Computed values

Q: What does r2SCAN meta-GGA give for BaAu12 (I4/mmm, No. 139)?
A: The modulus of rigidity (G) is 17.3 GPa, the modulus of elasticity in tension is 49.4 GPa, the Poisson's ratio ν is 0.43, the D_calc is 16.2 g cm⁻³, the bulk modulus is 117 GPa and the elastic anisotropy (universal index) is 2.1.

Q: What does r2SCAN meta-GGA give for La2Pt4AuGa3 (P-4m2, No. 115)?
A: The unscreened Drude plasma frequency ħω_p is 3.95 eV, the minimum principal-axis bare plasma energy ħω_p,min is 3.53 eV, the lowest plasmon frequency is 12.68 eV, the plasmonic quality factor −ε_1/ε_2 at 633 nm is 0.23, the solar absorptance of an opaque sample is 40 % and the light transmittance τ_v of a 10 nm layer is 35 %.

Q: What does r2SCAN meta-GGA give for BaAg2Ga (P63/mmc)?
A: The formation energy per atom is -0.27 eV atom⁻¹.

Task: estimate the r2SCAN meta-GGA result for LaScZn2Al2 (P-3m1, No. 164).
Answer: V_zz(La) -7.52 ×10²¹ V/m², EFG asymmetry parameter η at the La site 0.00, abs(C_Q) for La 37.5 MHz, position of the highest-frequency peak in the lanthanum NQR spectrum 8.03 MHz, V_zz(Sc) -1.49 ×10²¹ V/m² and EFG asymmetry parameter η at the Sc site 0.00

Q: What does r2SCAN+rVV10 give for Sc2Te3 (P2_1/m, No. 11)?
A: The mean atoms-in-molecules (AIM) basin volume for Sc is 11.8 Å^3 and the mean atoms-in-molecules (AIM) basin volume for Te is 42.0 Å^3.

Q: What does r2SCAN+rVV10 shifted to the HSE06 gap give for Cu(NH3)Cl (I2_13, No. 199)?
A: The refractive index in the long-wavelength limit is 1.80, the high-frequency relative permittivity is 3.23, the n(589 nm) is 1.84, the Abbe no. is 29, the direct absorption edge (α = 1 μm⁻¹) is 4.83 eV and the theoretical absorption onset energy minus bandgap is 1.16 eV.

Q: What does r2SCAN meta-GGA give for Sr2NiPd3Ga4 (P-4m2, No. 115)?
A: The Sr-4d N(E_F) per eV per Sr atom is 0.40, the Ni-3d N(E_F) per eV per Ni atom is 0.72, the Pd-4d N(E_F) per eV per Pd atom is 0.23, the Ga-4s N(E_F) per eV per Ga atom is 0.070 and the Ga-4p N(E_F) per eV per Ga atom is 0.53.

Task: estimate the r2SCAN+rVV10 result for Zr4AsTe5 (C2/m).
Answer: imaginary part of the dielectric constant due to interband transitions at 0.5 eV 14, imaginary part of the dielectric constant due to interband transitions at 0.75 eV 7.7, imaginary part of the dielectric constant due to interband transitions at 1 eV 13, imaginary part of the dielectric constant due to interband transitions at 1.25 eV 21, imaginary part of the dielectric constant due to interband transitions at 1.5 eV 22 and imaginary part of the dielectric constant due to interband transitions at 2 eV 13

Task: estimate the r2SCAN meta-GGA result for the 119Sn Mössbauer spectrum of InSnF4 (P-1, No. 2).
Answer: average isomer shift relative to CaSnO3 or SnO2 2.17 mm/s

Q: What does r2SCAN meta-GGA give for LaMnNiGe2 (I-4m2, No. 119)?
A: The net magnetization is 0.52 T and the spin polarization ratio at the Fermi level is 12 %.

Task: estimate the r2SCAN meta-GGA result for Ce2NbReN6 (P21/c).
Answer: resistivity–mean free path product along the worst axis 23.1 ×10⁻¹⁶ Ω m²

Task: estimate the r2SCAN meta-GGA result for LaRuGe2 (P2_1/m, No. 11).
Answer: C11 204 GPa, C12 73.6 GPa, C13 70.9 GPa, C22 160 GPa, C23 69.3 GPa and C33 201 GPa